## amorphous In-Ga-Zn-O (In:Ga:Zn = 4:2:3), Zn atom (bonded to 4 O; 2.81 Å from the defect) at interstitial H (charge -1; as H on metal; nearest metals Zn at 1.6 Å, In at 2.0 Å, Zn at 2.7 Å, Zn at 2.8 Å and Zn at 3.1 Å)
r2SCAN meta-GGA results
remark: such values missed their lab check; a learned potential made the glass; usually not the lowest form at this charge; includes a lasting rearrangement of the glass
⁶⁷Zn quadrupole coupling C_Q (eQV_zz/h): 33.4 MHz
electric-field-gradient (EFG) asymmetry η: 0.89